{"formula": "Br3HPu2", "sg": "C2/m, No. 12", "xc": "r2SCAN+U", "mean Pu Bader volume [Å3]": 24.9, "mean H Bader volume [Å3]": 10.7, "mean Br Bader volume [Å3]": 35.9}
{"formula": "MgNaO6WY", "sg": "P2_1, No. 4", "xc": "DFT (r2SCAN)", "mean Na Bader volume [Å3]": 8.0, "mean Y Bader volume [Å3]": 11.9, "mean Mg Bader volume [Å3]": 4.6, "mean W Bader volume [Å3]": 8.6, "mean O Bader volume [Å3]": 13.5}
{"formula": "Cu5PdSi2", "sg": "Immm, No. 71", "xc": "DFT (r2SCAN)", "mean Pd Bader volume [Å3]": 15.9, "mean Cu Bader volume [Å3]": 11.5, "mean Si Bader volume [Å3]": 12.4}
{"formula": "TaMo", "sg": "Cmmm", "xc": "DFT (r2SCAN)", "mean Ta Bader volume [Å3]": 16.1, "mean Mo Bader volume [Å3]": 17.3}
{"formula": "Sn2TaNbTe4", "sg": "P-6m2", "xc": "r2SCAN+rVV10", "mean Sn Bader volume [Å3]": 33.7, "mean Ta Bader volume [Å3]": 16.0, "mean Nb Bader volume [Å3]": 15.8, "mean Te Bader volume [Å3]": 31.3}
{"formula": "Cu2SY8", "sg": "C2/m, No. 12", "xc": "DFT (r2SCAN)", "mean Y Bader volume [Å3]": 25.9, "mean Cu Bader volume [Å3]": 34.0, "mean S Bader volume [Å3]": 27.1}
{"formula": "Li5HgCd4", "sg": "P4/mmm", "xc": "DFT (r2SCAN)", "mean Li Bader volume [Å3]": 3.6, "mean Hg Bader volume [Å3]": 32.5, "mean Cd Bader volume [Å3]": 31.9}
{"formula": "CdO7SbTiYb", "sg": "Imma, No. 74", "xc": "DFT (r2SCAN)", "mean Yb Bader volume [Å3]": 12.5, "mean Cd Bader volume [Å3]": 14.2, "mean Ti Bader volume [Å3]": 6.7, "mean Sb Bader volume [Å3]": 8.7, "mean O Bader volume [Å3]": 12.8}
{"formula": "C4Ca3Co", "sg": "C2/m, No. 12", "xc": "DFT (r2SCAN)", "mean Ca Bader volume [Å3]": 13.4, "mean Co Bader volume [Å3]": 18.4, "mean C Bader volume [Å3]": 16.0}
{"formula": "NiPt4Si3Sr2", "sg": "P-4m2, No. 115", "xc": "DFT (r2SCAN)", "mean Sr Bader volume [Å3]": 16.6, "mean Ni Bader volume [Å3]": 13.1, "mean Pt Bader volume [Å3]": 24.0, "mean Si Bader volume [Å3]": 13.1}
{"formula": "Cl6CrCs2Tl", "sg": "Fm-3m, No. 225", "xc": "r2SCAN+U+rVV10", "mean Cs Bader volume [Å3]": 39.4, "mean Tl Bader volume [Å3]": 27.4, "mean Cr Bader volume [Å3]": 9.1, "mean Cl Bader volume [Å3]": 31.2}
{"formula": "AgLa2Zn3", "sg": "Fmmm, No. 69", "xc": "DFT (r2SCAN)", "mean La Bader volume [Å3]": 23.6, "mean Ag Bader volume [Å3]": 25.8, "mean Zn Bader volume [Å3]": 21.9}
{"formula": "Pd5Te", "sg": "Cmmm, No. 65", "xc": "DFT (r2SCAN)", "mean Pd Bader volume [Å3]": 15.5, "mean Te Bader volume [Å3]": 18.3}
{"formula": "Gd6RuS14Si2", "sg": "P3, No. 143", "xc": "DFT (r2SCAN)", "mean Gd Bader volume [Å3]": 16.5, "mean Ru Bader volume [Å3]": 14.9, "mean Si Bader volume [Å3]": 5.3, "mean S Bader volume [Å3]": 25.6}
{"formula": "Sr2Pd6ZnAs", "sg": "C2/m", "xc": "DFT (r2SCAN)", "mean Sr Bader volume [Å3]": 19.5, "mean Pd Bader volume [Å3]": 22.5, "mean Zn Bader volume [Å3]": 15.6, "mean As Bader volume [Å3]": 18.4}
{"formula": "Cu4Ga4Sc3", "sg": "Immm, No. 71", "xc": "DFT (r2SCAN)", "mean Sc Bader volume [Å3]": 11.7, "mean Cu Bader volume [Å3]": 15.7, "mean Ga Bader volume [Å3]": 19.5}
{"formula": "La5PtAg2", "sg": "Pbam", "xc": "DFT (r2SCAN)", "mean La Bader volume [Å3]": 27.0, "mean Pt Bader volume [Å3]": 36.4, "mean Ag Bader volume [Å3]": 34.5}
{"formula": "Al2Ga2NiY", "sg": "Cmcm, No. 63", "xc": "DFT (r2SCAN)", "mean Y Bader volume [Å3]": 15.7, "mean Ni Bader volume [Å3]": 25.1, "mean Ga Bader volume [Å3]": 20.4, "mean Al Bader volume [Å3]": 10.1}
{"formula": "AsRhSc", "sg": "P-62m, No. 189", "xc": "DFT (r2SCAN)", "mean Sc Bader volume [Å3]": 10.7, "mean Rh Bader volume [Å3]": 18.7, "mean As Bader volume [Å3]": 19.6}
{"formula": "Mg6GaSn", "sg": "Amm2", "xc": "DFT (r2SCAN)", "mean Mg Bader volume [Å3]": 10.3, "mean Ga Bader volume [Å3]": 40.5, "mean Sn Bader volume [Å3]": 48.1}
{"formula": "MgRb2S4Ti", "sg": "I-4, No. 82", "xc": "r2SCAN+rVV10", "mean Rb Bader volume [Å3]": 29.1, "mean Mg Bader volume [Å3]": 6.5, "mean Ti Bader volume [Å3]": 10.3, "mean S Bader volume [Å3]": 38.2}
{"formula": "CoHO5PZn", "sg": "P-1, No. 2", "xc": "r2SCAN+U", "mean Zn Bader volume [Å3]": 11.2, "mean Co Bader volume [Å3]": 9.3, "mean H Bader volume [Å3]": 2.0, "mean P Bader volume [Å3]": 2.8, "mean O Bader volume [Å3]": 15.3}
{"formula": "TlLaIn2Cl6", "sg": "R3", "xc": "r2SCAN+rVV10", "mean Tl Bader volume [Å3]": 31.9, "mean La Bader volume [Å3]": 21.7, "mean In Bader volume [Å3]": 31.8, "mean Cl Bader volume [Å3]": 32.3}
{"formula": "C24H21F2NO3", "sg": "P1, No. 1", "xc": "r2SCAN+rVV10", "mean C Bader volume [Å3]": 9.6, "mean H Bader volume [Å3]": 6.1, "mean O Bader volume [Å3]": 15.4, "mean N Bader volume [Å3]": 13.3, "mean F Bader volume [Å3]": 16.2}